{"formula": "porous carbon-doped oxide (SiCOH) with a methyl-to-silicon ratio of 2:3 (Si₂₇C₁₈O₄₅H₅₄ supercell)", "case": "reaction Si-O + H2S → Si-SH + H-O of one molecule with one Si-O bond, single 1.61 Å bond picked for low TS energy, attacked Si 4-fold coordinated by O, leaving O 2-fold coordinated by Si, bond angle at that O 146°", "xc": "PBE0-D3(BJ) on r2SCAN+rVV10 geometries", "remark": "barely checked against measurements; the glass is a bond-switching model; probably about 0.2 eV too low, to judge by coupled cluster on molecules", "barrier height ΔE‡ relative to the infinitely separated molecule and glass [eV]": 1.40, "activation energy Ea from the lowest-energy pre-reaction state at the bond [eV]": 1.81}
{"formula": "clean GaN(10-10) with one Si atom substituted at the nearest same-type surface site not bonded to the reaction site", "case": "reaction NH3(g) → NH2* + H* (dissociative adsorption; NH2 goes to the Ga atom and H to the N atom) at two bonded surface atoms (bare Ga and bare N), surface cell area 1.32 nm²", "xc": "rev-vdW-DF2//r2SCAN+rVV10", "remark": "r2SCAN+rVV10 missed its lab check on barriers", "apparent barrier referenced to separated reactants [eV]": -0.73, "reverse reaction barrier [eV]": 1.18}
{"formula": "amorphous LaAlO3", "case": "reaction Al-O + H2 → Al-H + H-O of one molecule with one Al-O bond, at one 1.78 Å bond picked for a low transition state, with the attacked Al bonded to 4 O, and the leaving O to 3 Al and 1 La at angles of 91°, 92° and 175° to the bond", "xc": "PBE0-D3(BJ) on r2SCAN+rVV10 geometries", "remark": "barely checked against measurements; a learned potential made the glass; probably about 0.2 eV too low, to judge by coupled cluster on molecules; the search is unsure in glasses with a metal; the attacked bond doesn't fully break", "barrier height ΔE‡ relative to the infinitely separated molecule and glass [eV]": 0.82, "activation energy Ea from the lowest-energy pre-reaction state at the bond [eV]": 0.89}
{"formula": "amorphous As2Se3", "case": "reaction As-As + HCl → As-Cl + H-As of one molecule with one As-As bond, mean over 3 typical bonds", "xc": "rev-vdW-DF2 on r2SCAN+rVV10 geometries", "remark": "barely checked against measurements; a learned potential made the glass; probably about 0.2 eV too low, to judge by coupled cluster on molecules; many such bonds gave no path; at some sites the attacked bond doesn't fully break", "barrier height ΔE‡ relative to the infinitely separated molecule and glass [eV]": 0.97, "activation energy Ea from the lowest-energy pre-reaction state at the bond [eV]": 1.10}
{"formula": "CaMgSi₂O₆ with an amorphous structure", "case": "reaction Ca-O + HF → Ca-F + H-O of one molecule with one Ca-O bond, at one typical 2.43 Å bond of the attacked CaO7 unit, leaving-group O attached to 1 Si and 3 Ca, its other bonds at 105°, 110° and 117° to this one", "xc": "rev-vdW-DF2 on r2SCAN+rVV10 geometries", "remark": "barely checked against measurements; a learned potential made the glass; other bonds change too; probably about 0.2 eV too low, to judge by coupled cluster on molecules; the search is unsure in glasses with a metal", "barrier height ΔE‡ relative to the infinitely separated molecule and glass [eV]": 0.26, "activation energy Ea from the lowest-energy pre-reaction state at the bond [eV]": 0.79}
{"formula": "In₂O₃ with an amorphous structure", "case": "reaction In-O + NH3 → In-NH2 + H-O of one molecule with one In-O bond, attack at the In of one InO6 unit, on a typical 2.24 Å bond whose leaving O is shared by 4 In at 99°, 100° and 103° to it", "xc": "r2SCAN+rVV10", "remark": "barely checked against measurements; a learned potential made the glass; other bonds change too; probably about 0.2 eV too low, to judge by coupled cluster on molecules; the search is unsure in glasses with a metal; the attacked bond doesn't fully break; includes a lasting rearrangement of the glass", "barrier height ΔE‡ relative to the infinitely separated molecule and glass [eV]": 2.82}
{"formula": "hydroxylated α-quartz SiO₂(0001) (9.7 geminal silanols/nm²)", "case": "etch step (*O)2SiCl2 + HCl(g) + H2O(g) → (*O)SiCl3 + *OH + H2O(g) (HCl breaking the Si-O back bond, with H2O as the proton's relay), 1.44 nm² supercell", "xc": "r2SCAN+rVV10", "remark": "this method missed its lab check on barriers; a lower path may exist", "ΔE‡ measured from the separated reactants [eV]": 1.04, "transition-state energy relative to the adsorbed products [eV]": 1.16}
{"formula": "TiO₂ with an amorphous structure", "case": "reaction Ti-O + CH3OH → Ti-OCH3 + H-O of one molecule with one Ti-O bond, for one representative 1.95 Å Ti–O bond, attacked Ti coordinated by 6 O, leaving O by 3 Ti, at 107° and 135° to the breaking bond", "xc": "r2SCAN+rVV10", "remark": "barely checked against measurements; a learned potential made the glass; other bonds change too; probably about 0.2 eV too low, to judge by coupled cluster on molecules; the search is unsure in glasses with a metal; the attacked bond doesn't fully break; a higher saddle may lie on the way", "barrier height ΔE‡ relative to the infinitely separated molecule and glass [eV]": 3.72}
{"formula": "Si₃₂C₁₆O₄₈H₃₂ model of organosilicate glass (SiCOH) in which one bridge in four is CH₂", "case": "reaction Si-C + H2S → Si-SH + H-C of one molecule with one Si-C bond, one bond chosen for product stability, 1.9 Å long, coordination 1 O + 3 C at the attacked Si and 2 H + 2 Si at the leaving C, angles to the bond at that C 108°, 109°, 117°", "xc": "r2SCAN on r2SCAN+rVV10 geometries", "remark": "barely checked against measurements; the glass is a bond-switching model; probably about 0.2 eV too low, to judge by coupled cluster on molecules", "barrier height ΔE‡ relative to the infinitely separated molecule and glass [eV]": 2.83, "activation energy Ea from the lowest-energy pre-reaction state at the bond [eV]": 2.65}
{"formula": "hydrogenated amorphous silicon carbide (SiC:H) with 42% H (modelled as Si40C44H60)", "case": "reaction Si-CH3 + HBr → Si-Br + CH4 of one molecule with one Si-CH3 bond, lowest found in a search over such bonds", "xc": "r2SCAN+rVV10", "remark": "barely checked against measurements; the glass is a bond-switching model; probably about 0.2 eV too low, to judge by coupled cluster on molecules; a higher saddle may lie on the way", "barrier height ΔE‡ relative to the infinitely separated molecule and glass [eV]": 0.75}
{"formula": "amorphous SiOₓ with x = 1.75 (modelled as Si40O70)", "case": "reaction Si-O + HBr → Si-Br + H-O of one molecule with one Si-O bond, at one 1.63 Å bond picked as typical, with the attacked Si bonded to 3 O and 1 Si, and the leaving O to 2 Si at an angle of 147° to the bond", "xc": "r2SCAN+rVV10", "remark": "barely checked against measurements; the glass is a bond-switching model; probably about 0.2 eV too low, to judge by coupled cluster on molecules; the attacked bond doesn't fully break; a higher saddle may lie on the way", "barrier height ΔE‡ relative to the infinitely separated molecule and glass [eV]": 1.53, "activation energy Ea from the lowest-energy pre-reaction state at the bond [eV]": 0.74}
{"formula": "MgAl₂O₄ with an amorphous structure", "case": "reaction Al-O + HF → Al-F + H-O of one molecule with one Al-O bond, at one 1.76 Å bond chosen for a low-energy saddle point, where the Al under attack has 4 O neighbours and the leaving O has 2 Al and 1 Mg, its other bonds lying at 109° and 151° to this one", "xc": "r2SCAN on r2SCAN+rVV10 geometries", "remark": "barely checked against measurements; a learned potential made the glass; other bonds change too; probably about 0.2 eV too low, to judge by coupled cluster on molecules; the search is unsure in glasses with a metal; the attacked bond doesn't fully break; a higher saddle may lie on the way", "barrier height ΔE‡ relative to the infinitely separated molecule and glass [eV]": -0.32}
{"formula": "Ge(110) with one F bonded to every outermost Ge atom", "case": "etch step (*Ge)GeF3 + Br(g) → *Ge• + GeBrF3(g) (Br• breaking the last Ge-Ge back bond; once the site has reacted with 2 F2), surface unit cell of 1.36 nm²", "xc": "rev-vdW-DF2//r2SCAN+rVV10", "remark": "r2SCAN+rVV10 missed its lab check on barriers; semilocal DFT tends to lower or remove radicals' barriers; without the halogen atom's spin-orbit coupling", "energy of the TS referenced to the separated reactants [eV]": -0.02}
{"formula": "SrTiO₃ with an amorphous structure", "case": "reaction Ti-O + H2 → Ti-H + H-O of one molecule with one Ti-O bond, minimum from a search over such bonds", "xc": "r2SCAN on r2SCAN+rVV10 geometries", "remark": "barely checked against measurements; a learned potential made the glass; probably about 0.2 eV too low, to judge by coupled cluster on molecules; the search is unsure in glasses with a metal; reducing the cations instead may be far more favourable; the attacked bond doesn't fully break", "barrier height ΔE‡ relative to the infinitely separated molecule and glass [eV]": 0.85}
{"formula": "Si(110) with one H bonded to every outermost Si atom", "case": "etch step (*Si)(*SiH)2SiBr + Br(g) → (*SiH)2SiBr2 + *Si• (Br• breaking the Si-Si back bond), surface unit cell of 1.25 nm²", "xc": "HSE06-D3(BJ)//r2SCAN+rVV10", "remark": "this method missed its lab check on barriers; a barrierless path may exist; a lower path may exist; semilocal DFT tends to lower or remove radicals' barriers; the etchant has already bound at the start; the saddle may be that of another motion; without the halogen atom's spin-orbit coupling", "energy of the TS referenced to the separated reactants [eV]": -0.28}
{"formula": "OSG network (SiCOH) of composition Si₂₂C₂₂O₃₃H₆₆ with as many CH3 groups as silicon atoms", "case": "reaction Si-CH3 + HBr → Si-Br + CH4 of one molecule with one Si-CH3 bond, representative Si–C bond (1.84 Å), attacked Si bonded to O at 1.62, 1.63 and 1.63 Å and to C at 1.84 Å, leaving C with 3 H and 1 Si at 111°, 111° and 111° to the bond", "xc": "rev-vdW-DF2 on r2SCAN+rVV10 geometries", "remark": "barely checked against measurements; the glass is a bond-switching model; probably about 0.2 eV too low, to judge by coupled cluster on molecules", "barrier height ΔE‡ relative to the infinitely separated molecule and glass [eV]": 1.55, "activation energy Ea from the lowest-energy pre-reaction state at the bond [eV]": 1.66}
{"formula": "low-k organosilicate glass (SiCOH) with a 1:3 CH3:Si ratio (Si₃₀C₁₀O₅₅H₃₀ supercell)", "case": "reaction Si-O + HBr → Si-Br + H-O of one molecule with one Si-O bond, mean value for 3 representative bonds", "xc": "PBE0-D3(BJ) on r2SCAN+rVV10 geometries", "remark": "barely checked against measurements; the glass is a bond-switching model; probably about 0.2 eV too low, to judge by coupled cluster on molecules; at some sites the attacked bond doesn't fully break; at some sites a higher saddle may lie on the way", "barrier height ΔE‡ relative to the infinitely separated molecule and glass [eV]": 1.50, "activation energy Ea from the lowest-energy pre-reaction state at the bond [eV]": 1.65}
{"formula": "bare monoclinic HfO₂(-111)", "case": "reaction ZrCp(NMe2)3 → Zr(C5H5)(NMe2)2* + NMe2* (dissociative adsorption), surface cell area 1.31 nm²", "xc": "RPBE//r2SCAN+rVV10", "remark": "r2SCAN+rVV10 missed its lab check on barriers", "apparent barrier referenced to separated reactants [eV]": 1.22, "reverse reaction barrier [eV]": 0.71}
{"formula": "HfSiO₄ with an amorphous structure", "case": "reaction Hf-O + CH3OH → Hf-OCH3 + H-O of one molecule with one Hf-O bond, for a single typical 2.19 Å bond, target Hf 7-fold coordinated by O, leaving O attached to 1 Si and 2 Hf at 87° and 136° to the bond", "xc": "r2SCAN+rVV10", "remark": "barely checked against measurements; a learned potential made the glass; other bonds change too; probably about 0.2 eV too low, to judge by coupled cluster on molecules; the search is unsure in glasses with a metal; the attacked bond doesn't fully break", "barrier height ΔE‡ relative to the infinitely separated molecule and glass [eV]": 1.83}
{"formula": "β-Si₃N₄(0001) (NH₂: 6.0 nm⁻², NH: 6.0 nm⁻²)", "case": "etch step (*N)2(*NH)Si(CH3) + HF(g) + H2O(g) → (*N)2SiF(CH3)···*NH2 + H2O(g) (HF adding across the Si-N back bond (to *NH), with H2O as the proton's relay), 1.50 nm² supercell", "xc": "r2SCAN+rVV10", "remark": "this method missed its lab check on barriers", "ΔE‡ measured from the separated reactants [eV]": -0.10, "activation barrier in the backward direction from an intermediate [eV]": 0.35}
{"formula": "B/P co-doped amorphous silica (3 B and 2 P per 14 Si, Si₂₈B₆P₄O₇₅ supercell)", "case": "reaction P=O + HCl → P(Cl)-OH of one molecule with one P=O bond, at an individual P=O group chosen for a low-lying transition state, bond distance 1.45 Å, target P bearing 4 O, the group's O linked to 1 P", "xc": "r2SCAN on r2SCAN+rVV10 geometries", "remark": "barely checked against measurements; the glass is a bond-switching model; probably about 0.2 eV too low, to judge by coupled cluster on molecules; the highest of 2 saddles", "barrier height ΔE‡ relative to the infinitely separated molecule and glass [eV]": 0.79, "activation energy Ea from the lowest-energy pre-reaction state at the bond [eV]": 1.03}
{"formula": "borosilicate glass with four B to 15 Si (modelled as Si30B8O72)", "case": "reaction B-O + HCl → B-Cl + H-O of one molecule with one B-O bond, lowest found in a search over such bonds", "xc": "rev-vdW-DF2 on r2SCAN+rVV10 geometries", "remark": "barely checked against measurements; the glass is a bond-switching model; probably about 0.2 eV too low, to judge by coupled cluster on molecules; the attacked bond doesn't fully break", "barrier height ΔE‡ relative to the infinitely separated molecule and glass [eV]": 0.45}
{"formula": "hydrogenated amorphous carbon (a-C:H, 36 at.% H, C₉₆H₅₄ cell)", "case": "reaction C=C + HBr → C(Br)-CH of one molecule with one C=C bond, mean value for 3 representative bonds", "xc": "rev-vdW-DF2 on r2SCAN+rVV10 geometries", "remark": "barely checked against measurements; the glass is a bond-switching model; probably about 0.2 eV too low, to judge by coupled cluster on molecules; many such bonds gave no path", "barrier height ΔE‡ relative to the infinitely separated molecule and glass [eV]": 1.69}
{"formula": "amorphous silicon oxycarbide with 9% C and no H (modelled as Si42C10O64)", "case": "reaction Si-C + HCl → Si-Cl + H-C of one molecule with one Si-C bond, at one 1.89 Å bond picked as typical, with the attacked Si bonded to 2 O and 2 C, and the leaving C to 4 Si at angles of 82°, 112° and 120° to the bond", "xc": "PBE0-D3(BJ) on r2SCAN+rVV10 geometries", "remark": "barely checked against measurements; the glass is a bond-switching model; probably about 0.2 eV too low, to judge by coupled cluster on molecules", "barrier height ΔE‡ relative to the infinitely separated molecule and glass [eV]": 2.90, "activation energy Ea from the lowest-energy pre-reaction state at the bond [eV]": 3.33}